Relaxed structures from a DFT study of Ni(cyclo[CCHCHCHCH])(NO) adsorbed on Al-terminated Ni2Al3(10-11)

They can include metastable forms and reference structures, such as a clean host or a free molecule. Learned potentials proposed many of the starting structures, and made any amorphous part.

A slab (Al60C5H4NNi31O), relaxed in rev-vdW-DF2 with the first 50 atoms held:
102
Lattice="11.7163 0 0 -5.5533 10.3166 0 0 0 27.5" pbc="T T F"
Al 5.361 1.13 6
Al 1.908 3.193 6
Al -1.546 5.256 6
Al 6.716 7.32 6
Al 3.262 9.383 6
Al 2.685 0.572 6.108
Al 8.154 1.882 6.054
Al -0.769 2.635 6.108
Al 4.7 3.946 6.054
Al 7.493 4.698 6.108
Al 1.246 6.009 6.054
Al 4.039 6.762 6.108
Al -2.208 8.072 6.054
Al 0.585 8.825 6.108
Al 6.055 10.136 6.054
Ni 9.837 0.777 7.418
Ni 6.383 2.841 7.418
Ni 2.929 4.904 7.418
Ni -0.524 6.967 7.418
Ni -3.978 9.031 7.418
Ni 7.162 0.221 7.528
Ni 3.708 2.284 7.528
Ni 0.254 4.348 7.528
Ni -3.2 6.411 7.528
Ni 5.063 8.474 7.528
Al 2.598 0.427 8.839
Al -0.856 2.49 8.839
Al 7.407 4.553 8.839
Al 3.953 6.617 8.839
Al 0.499 8.68 8.839
Al 5.391 1.179 8.892
Al 8.184 1.932 8.946
Al 1.937 3.243 8.892
Al 4.73 3.995 8.946
Al -1.517 5.306 8.892
Al 1.276 6.059 8.946
Al 6.746 7.369 8.892
Al -2.178 8.122 8.946
Al 3.292 9.433 8.892
Al 6.085 10.185 8.946
Ni 7.074 0.074 10.257
Ni 3.62 2.138 10.257
Ni 0.166 4.201 10.257
Ni -3.287 6.264 10.257
Ni 4.975 8.328 10.257
Ni 0.945 1.582 10.366
Ni 9.207 3.645 10.366
Ni 5.753 5.708 10.366
Ni 2.299 7.771 10.366
Ni -1.155 9.835 10.366
Al 8.098 1.798 11.643
Al 3.936 6.616 11.644
Al -2.245 7.989 11.634
Al 6.005 10.044 11.622
Al -0.843 2.508 11.708
Al 1.966 3.324 11.711
Al 4.64 3.837 11.706
Al 7.424 4.556 11.694
Al 1.177 5.917 11.711
Al 6.775 7.413 11.743
Al 0.508 8.694 11.725
Al 2.63 0.483 11.754
Al 5.426 1.212 11.786
Al -1.504 5.353 11.776
Al 3.315 9.463 11.777
Ni 5.695 5.606 13.094
Ni 0.827 1.342 13.193
Ni 9.117 3.444 13.174
Ni 3.007 5.013 13.207
Ni 2.17 7.601 13.241
Ni -3.933 9.053 13.223
Ni -1.298 9.674 13.2
Ni 9.851 0.875 13.265
Ni 6.381 2.972 13.311
Ni -0.398 7.017 13.325
Al 2.119 3.013 14.322
Al 4.153 6.967 14.322
Al 7.92 1.652 14.424
Al 7.629 4.794 14.432
Al -2.324 7.724 14.386
Al 5.821 9.789 14.363
Al 5.111 1.29 14.488
Al -0.668 2.656 14.464
Al -1.391 5.149 14.46
Al 6.765 7.279 14.481
Al 0.55 8.981 14.48
Al 3.159 9.437 14.483
Al 2.507 0.328 14.646
Al 4.807 4.135 14.668
Al 1.269 5.864 14.77
N 3.557 1.993 15.468
O 2.916 0.854 16.281
Ni 3.207 3.719 16.258
C 1.87 5.312 16.602
H 3.831 6.417 16.914
H 0.432 3.672 17.163
C 3.185 5.573 17.168
C 1.39 4.161 17.332
C 3.473 4.625 18.204
C 2.358 3.749 18.294
H 4.369 4.597 18.819
H 2.275 2.885 18.948

A slab (Al60C5H4NNi31O), relaxed in rev-vdW-DF2 with the first 50 atoms held:
102
Lattice="11.7163 0 0 -5.5533 10.3166 0 0 0 27.5" pbc="T T F"
Al 5.361 1.13 6
Al 1.908 3.193 6
Al -1.546 5.256 6
Al 6.716 7.32 6
Al 3.262 9.383 6
Al 2.685 0.572 6.108
Al 8.154 1.882 6.054
Al -0.769 2.635 6.108
Al 4.7 3.946 6.054
Al 7.493 4.698 6.108
Al 1.246 6.009 6.054
Al 4.039 6.762 6.108
Al -2.208 8.072 6.054
Al 0.585 8.825 6.108
Al 6.055 10.136 6.054
Ni 9.837 0.777 7.418
Ni 6.383 2.841 7.418
Ni 2.929 4.904 7.418
Ni -0.524 6.967 7.418
Ni -3.978 9.031 7.418
Ni 7.162 0.221 7.528
Ni 3.708 2.284 7.528
Ni 0.254 4.348 7.528
Ni -3.2 6.411 7.528
Ni 5.063 8.474 7.528
Al 2.598 0.427 8.839
Al -0.856 2.49 8.839
Al 7.407 4.553 8.839
Al 3.953 6.617 8.839
Al 0.499 8.68 8.839
Al 5.391 1.179 8.892
Al 8.184 1.932 8.946
Al 1.937 3.243 8.892
Al 4.73 3.995 8.946
Al -1.517 5.306 8.892
Al 1.276 6.059 8.946
Al 6.746 7.369 8.892
Al -2.178 8.122 8.946
Al 3.292 9.433 8.892
Al 6.085 10.185 8.946
Ni 7.074 0.074 10.257
Ni 3.62 2.138 10.257
Ni 0.166 4.201 10.257
Ni -3.287 6.264 10.257
Ni 4.975 8.328 10.257
Ni 0.945 1.582 10.366
Ni 9.207 3.645 10.366
Ni 5.753 5.708 10.366
Ni 2.299 7.771 10.366
Ni -1.155 9.835 10.366
Al 1.177 5.937 11.611
Al 6.031 10.071 11.636
Al 8.085 1.809 11.658
Al -0.835 2.518 11.711
Al 4.627 3.851 11.691
Al 7.412 4.579 11.737
Al -1.489 5.342 11.725
Al 3.973 6.648 11.661
Al -2.27 7.967 11.671
Al 0.53 8.732 11.746
Al 3.348 9.493 11.729
Al 2.635 0.469 11.765
Al 5.409 1.209 11.807
Al 1.953 3.287 11.817
Al 6.758 7.415 11.752
Ni 2.973 5.076 13.129
Ni 2.204 7.623 13.137
Ni 9.896 0.897 13.232
Ni 9.096 3.462 13.186
Ni 5.638 5.553 13.202
Ni -0.501 7.022 13.168
Ni -3.949 9.078 13.227
Ni -1.221 9.595 13.156
Ni 0.861 1.428 13.293
Ni 6.371 2.934 13.36
Al -1.573 5.272 14.388
Al 1.085 5.785 14.373
Al 4.099 6.948 14.391
Al 3.152 9.464 14.402
Al 5.823 9.781 14.365
Al 5.334 1.101 14.523
Al 8.012 1.677 14.471
Al -0.735 2.713 14.492
Al 7.53 4.722 14.512
Al 6.796 7.259 14.463
Al 2.558 0.452 14.595
Al 1.912 3.283 14.611
Al 4.603 3.918 14.615
Al -2.283 7.915 14.573
Al 0.629 8.563 14.681
N 3.893 1.025 15.647
O 3.266 3.645 15.674
Ni -1.207 9.534 15.992
C 0.305 8.283 16.624
H -1.435 6.82 16.786
C -1.008 7.79 17.053
H 1.433 10.055 17.419
C 0.564 9.401 17.494
C -1.495 8.609 18.125
C -0.519 9.593 18.387
H -2.429 8.465 18.666
H 4.936 0.091 19.102

A slab (Al60C5H4NNi31O), relaxed in rev-vdW-DF2 with the first 50 atoms held:
102
Lattice="11.7163 0 0 -5.5533 10.3166 0 0 0 27.5" pbc="T T F"
Al 5.361 1.13 6
Al 1.908 3.193 6
Al -1.546 5.256 6
Al 6.716 7.32 6
Al 3.262 9.383 6
Al 2.685 0.572 6.108
Al 8.154 1.882 6.054
Al -0.769 2.635 6.108
Al 4.7 3.946 6.054
Al 7.493 4.698 6.108
Al 1.246 6.009 6.054
Al 4.039 6.762 6.108
Al -2.208 8.072 6.054
Al 0.585 8.825 6.108
Al 6.055 10.136 6.054
Ni 9.837 0.777 7.418
Ni 6.383 2.841 7.418
Ni 2.929 4.904 7.418
Ni -0.524 6.967 7.418
Ni -3.978 9.031 7.418
Ni 7.162 0.221 7.528
Ni 3.708 2.284 7.528
Ni 0.254 4.348 7.528
Ni -3.2 6.411 7.528
Ni 5.063 8.474 7.528
Al 2.598 0.427 8.839
Al -0.856 2.49 8.839
Al 7.407 4.553 8.839
Al 3.953 6.617 8.839
Al 0.499 8.68 8.839
Al 5.391 1.179 8.892
Al 8.184 1.932 8.946
Al 1.937 3.243 8.892
Al 4.73 3.995 8.946
Al -1.517 5.306 8.892
Al 1.276 6.059 8.946
Al 6.746 7.369 8.892
Al -2.178 8.122 8.946
Al 3.292 9.433 8.892
Al 6.085 10.185 8.946
Ni 7.074 0.074 10.257
Ni 3.62 2.138 10.257
Ni 0.166 4.201 10.257
Ni -3.287 6.264 10.257
Ni 4.975 8.328 10.257
Ni 0.945 1.582 10.366
Ni 9.207 3.645 10.366
Ni 5.753 5.708 10.366
Ni 2.299 7.771 10.366
Ni -1.155 9.835 10.366
Al -2.261 7.971 11.64
Al 6.009 10.045 11.632
Al 2.636 0.483 11.749
Al 5.448 1.22 11.734
Al 8.113 1.813 11.659
Al -0.848 2.49 11.695
Al 1.932 3.321 11.742
Al 4.634 3.83 11.714
Al 7.423 4.574 11.722
Al 1.182 5.938 11.651
Al 3.945 6.606 11.669
Al 0.506 8.69 11.685
Al -1.496 5.334 11.835
Al 6.759 7.39 11.756
Al 3.321 9.482 11.78
Ni -1.255 9.669 13.113
Ni 0.858 1.345 13.198
Ni 9.152 3.479 13.226
Ni 5.647 5.54 13.184
Ni 2.193 7.625 13.173
Ni -3.948 9.06 13.193
Ni 9.882 0.896 13.311
Ni 6.399 2.952 13.282
Ni 3.036 4.978 13.268
Ni -0.475 7.078 13.266
Al 2.399 2.843 14.292
Al 5.038 1.3 14.358
Al 7.907 1.627 14.424
Al -0.554 2.777 14.389
Al 1.094 5.765 14.384
Al 4.129 6.939 14.362
Al 0.595 8.993 14.421
Al 5.867 9.793 14.397
Al 7.527 4.69 14.48
Al 6.82 7.237 14.455
Al -2.286 7.923 14.455
Al 3.201 9.418 14.498
Al 2.606 0.321 14.634
Al -1.652 5.358 14.642
Al 4.784 4.001 14.827
N 0.226 4.25 15.329
Ni 2.038 4.408 16.024
O -0.89 4.819 16.184
C 4.016 4.236 16.651
H 3.858 6.495 16.863
C 3.471 5.503 17.114
H 3.375 2.152 17.245
C 3.234 3.226 17.342
C 2.378 5.271 17.99
C 2.238 3.853 18.132
H 1.766 6.026 18.477
H 1.481 3.35 18.731

A slab (Al60C5H4NNi31O), relaxed in rev-vdW-DF2 with the first 50 atoms held:
102
Lattice="11.7163 0 0 -5.5533 10.3166 0 0 0 27.5" pbc="T T F"
Al 5.361 1.13 6
Al 1.908 3.193 6
Al -1.546 5.256 6
Al 6.716 7.32 6
Al 3.262 9.383 6
Al 2.685 0.572 6.108
Al 8.154 1.882 6.054
Al -0.769 2.635 6.108
Al 4.7 3.946 6.054
Al 7.493 4.698 6.108
Al 1.246 6.009 6.054
Al 4.039 6.762 6.108
Al -2.208 8.072 6.054
Al 0.585 8.825 6.108
Al 6.055 10.136 6.054
Ni 9.837 0.777 7.418
Ni 6.383 2.841 7.418
Ni 2.929 4.904 7.418
Ni -0.524 6.967 7.418
Ni -3.978 9.031 7.418
Ni 7.162 0.221 7.528
Ni 3.708 2.284 7.528
Ni 0.254 4.348 7.528
Ni -3.2 6.411 7.528
Ni 5.063 8.474 7.528
Al 2.598 0.427 8.839
Al -0.856 2.49 8.839
Al 7.407 4.553 8.839
Al 3.953 6.617 8.839
Al 0.499 8.68 8.839
Al 5.391 1.179 8.892
Al 8.184 1.932 8.946
Al 1.937 3.243 8.892
Al 4.73 3.995 8.946
Al -1.517 5.306 8.892
Al 1.276 6.059 8.946
Al 6.746 7.369 8.892
Al -2.178 8.122 8.946
Al 3.292 9.433 8.892
Al 6.085 10.185 8.946
Ni 7.074 0.074 10.257
Ni 3.62 2.138 10.257
Ni 0.166 4.201 10.257
Ni -3.287 6.264 10.257
Ni 4.975 8.328 10.257
Ni 0.945 1.582 10.366
Ni 9.207 3.645 10.366
Ni 5.753 5.708 10.366
Ni 2.299 7.771 10.366
Ni -1.155 9.835 10.366
Al 4.649 3.878 11.638
Al -2.255 8.011 11.633
Al 6.019 10.063 11.63
Al 2.603 0.457 11.716
Al 5.414 1.262 11.726
Al 8.108 1.772 11.708
Al 7.412 4.574 11.678
Al -1.504 5.373 11.719
Al 1.201 5.909 11.689
Al 6.79 7.421 11.744
Al -0.805 2.558 11.774
Al 1.979 3.261 11.764
Al 3.987 6.671 11.772
Al 0.543 8.745 11.765
Al 3.334 9.453 11.759
Ni 9.899 0.838 13.116
Ni 9.109 3.5 13.112
Ni 2.981 4.942 13.232
Ni 5.644 5.55 13.18
Ni -0.49 7.065 13.205
Ni 2.214 7.574 13.195
Ni -3.924 9.145 13.238
Ni -1.257 9.659 13.221
Ni 0.796 1.387 13.291
Ni 6.482 2.985 13.255
Al 5.543 1.105 14.364
Al 1.759 3.233 14.441
Al 4.529 3.598 14.401
Al 7.573 4.819 14.416
Al -1.452 5.199 14.376
Al 6.687 7.351 14.428
Al -2.387 7.775 14.396
Al 3.072 9.488 14.449
Al 5.797 9.824 14.393
Al 2.783 0.701 14.454
Al 1.135 5.855 14.556
Al 0.572 8.882 14.625
Al -0.945 2.512 14.72
Al 4.119 6.533 14.731
Al 8.166 1.817 14.788
N 7.096 0.249 15.005
Ni 2.134 7.6 15.78
O 9.503 2.14 15.895
C 3.77 6.678 16.694
H 2.269 5.017 17.028
H 4.454 8.81 17.026
C 2.531 6.07 17.141
C 3.682 8.053 17.16
C 1.706 7.053 17.787
C 2.429 8.282 17.801
H 0.729 6.877 18.234
H 2.089 9.225 18.224

A slab (Al60C5H4NNi31O), relaxed in rev-vdW-DF2 with the first 50 atoms held:
102
Lattice="11.7163 0 0 -5.5533 10.3166 0 0 0 27.5" pbc="T T F"
Al 5.361 1.13 6
Al 1.908 3.193 6
Al -1.546 5.256 6
Al 6.716 7.32 6
Al 3.262 9.383 6
Al 2.685 0.572 6.108
Al 8.154 1.882 6.054
Al -0.769 2.635 6.108
Al 4.7 3.946 6.054
Al 7.493 4.698 6.108
Al 1.246 6.009 6.054
Al 4.039 6.762 6.108
Al -2.208 8.072 6.054
Al 0.585 8.825 6.108
Al 6.055 10.136 6.054
Ni 9.837 0.777 7.418
Ni 6.383 2.841 7.418
Ni 2.929 4.904 7.418
Ni -0.524 6.967 7.418
Ni -3.978 9.031 7.418
Ni 7.162 0.221 7.528
Ni 3.708 2.284 7.528
Ni 0.254 4.348 7.528
Ni -3.2 6.411 7.528
Ni 5.063 8.474 7.528
Al 2.598 0.427 8.839
Al -0.856 2.49 8.839
Al 7.407 4.553 8.839
Al 3.953 6.617 8.839
Al 0.499 8.68 8.839
Al 5.391 1.179 8.892
Al 8.184 1.932 8.946
Al 1.937 3.243 8.892
Al 4.73 3.995 8.946
Al -1.517 5.306 8.892
Al 1.276 6.059 8.946
Al 6.746 7.369 8.892
Al -2.178 8.122 8.946
Al 3.292 9.433 8.892
Al 6.085 10.185 8.946
Ni 7.074 0.074 10.257
Ni 3.62 2.138 10.257
Ni 0.166 4.201 10.257
Ni -3.287 6.264 10.257
Ni 4.975 8.328 10.257
Ni 0.945 1.582 10.366
Ni 9.207 3.645 10.366
Ni 5.753 5.708 10.366
Ni 2.299 7.771 10.366
Ni -1.155 9.835 10.366
Al 8.091 1.79 11.649
Al 1.205 5.904 11.649
Al -2.267 8.002 11.642
Al 2.601 0.431 11.691
Al -0.866 2.487 11.668
Al 4.651 3.855 11.664
Al 7.393 4.569 11.698
Al 3.974 6.629 11.726
Al 0.514 8.697 11.695
Al 5.994 10.019 11.702
Al 5.403 1.217 11.825
Al 1.967 3.262 11.821
Al -1.49 5.354 11.75
Al 6.782 7.404 11.76
Al 3.312 9.481 11.763
Ni 0.831 1.431 13.1
Ni 9.08 3.509 13.116
Ni 2.212 7.598 13.129
Ni 5.625 5.526 13.237
Ni -0.495 7.059 13.237
Ni -1.228 9.656 13.197
Ni 9.948 0.817 13.294
Ni 6.456 2.918 13.282
Ni 2.97 4.973 13.309
Ni -3.965 9.147 13.271
Al 2.789 0.711 14.38
Al 8.11 1.697 14.429
Al -0.81 2.692 14.374
Al -1.509 5.231 14.44
Al 6.609 7.399 14.444
Al -2.4 7.821 14.399
Al 4.515 3.62 14.467
Al 7.542 4.801 14.453
Al 1.123 5.881 14.458
Al 4.017 6.793 14.524
Al 0.646 8.805 14.456
Al 3.299 9.361 14.458
Al 5.559 1.014 14.606
Al 1.675 3.318 14.558
Al 6.079 10.135 14.812
N 3.811 2.142 15.489
O 4.917 1.423 16.223
Ni 2.114 1.805 16.295
C 0.547 0.417 16.612
H -0.604 2.324 17.038
H -3.32 9.308 17.083
C 0.262 1.69 17.244
C -3.827 10.25 17.292
C 2.13 0.868 18.294
C 1.223 1.958 18.274
H 3.007 0.777 18.931
H 1.239 2.825 18.929
